Within PET-OMat-S (machine-learned potential), FeGe3SeSTe2 (Pm) (remark: not the ground state) is found to have a frequency of the lowest Γ-point optical mode (negative values denote imaginary frequencies) of 15.14 1/cm.
Within PBE+D3(BJ), Zr2N2ClBr (Pmm2) (+1.6% equibiaxial strain in (001)) is found to have a frequency of the lowest Γ-point optical mode (negative values denote imaginary frequencies) of 57.75 1/cm and an average high-frequency dielectric constant of 5.720.
tetragonal barium titanate (P4mm) (-1.5% equibiaxial strain in (001)) was studied in rigid-ion Morse (force field) (remark: doubtful), where its frequency of the lowest Γ-point optical mode (negative values denote imaginary frequencies) equals 194.4 1/cm.
LiBiO2 (R-3m) was studied in PBE+D3(BJ), where its frequency of the lowest Γ-point optical mode (negative values denote imaginary frequencies) equals -133.0 1/cm.